Calculated properties

r2SCAN run on Ni-Ru compound NiRu (P4/mmm), lattice parameters set to NiPt values (remark: doubtful) finished: density of states within about 0.2 eV of the Fermi level = 0.748 states/eV per atom, largest spin moment on one atom = 1.757 μB
PBEsol run on Sn4CdPbS2Te4 (Cm) (remark: doubtful: the gap is so narrow that the bands may be inverted) finished: hole mass (harmonic mean over directions) = 0.139 m_e
PBEsol run on mercury zinc sulfide (Hg3Zn2S5) (R3m) (remark: doubtful) finished: mean lattice thermal conductivity at 300 K = 1.130 W/(m K), lattice thermal conductivity along the c axis at 300 K = 0.655 W/(m K), mean lattice thermal conductivity at 300 K with a single isotope of each element = 1.145 W/(m K)
N12 run on Pt-Au-In-Sn compound Pt3AuInSn (P3m1) finished: energy of formation = -0.37 eV/atom
mBEEF run on magnesium scandium zirconium oxide (MgSc2ZrO) (P4/mmm) finished: density of states within about 0.2 eV of the Fermi level = 0.633 states/eV per atom
MACE-MPA-0 (machine-learned potential) run on Y-Ni-Cu-Al compound Y3NiCu2Al3 (P-62m) finished: shear modulus (Hill average) = 41.50 GPa, Young's modulus (Hill average) = 105.6 GPa, elastic constant C11 = 125.4 GPa, elastic constant C12 = 41.61 GPa, elastic constant C13 = 63.89 GPa, elastic constant C33 = 105.8 GPa
LDA (VWN) run on Ag7Cu (Fm-3m), on the lattice of Pt7Cu finished: density of states within about 0.2 eV of the Fermi level = 0.273 states/eV per atom
PBEsol run on Ta-Mo compound TaMo2 (Cmcm) finished: lowest optical phonon at the zone centre (negative if imaginary) = 119.1 cm⁻¹
HSE06 run on magnesium ruthenium oxide (MgRuO4) (Pnc2), (001) in-plane biaxial strain of -0.8% finished: energy relative to the unstrained cell = 0.985 meV/atom, mean in-plane stress, positive in tension = -1.864 GPa
PET-OMAD-S (machine-learned potential) run on indium gallium arsenide (InGa3As4) (Pmm2), (010) in-plane biaxial strain of +0.5% (remark: without LO-TO splitting) finished: top optical phonon = 253 cm-1
MACE-MPA-0 (machine-learned potential) run on Mg-Rh-Pd compound Mg6Rh2Pd (P-3m1) finished: volume = 17.2 Å³/atom
vdW-DF2 run on Mg-Rh-Cu compound Mg3Rh2Cu (P4/mmm) finished: lowest optical phonon at the zone centre (negative if imaginary) = 88.88 cm⁻¹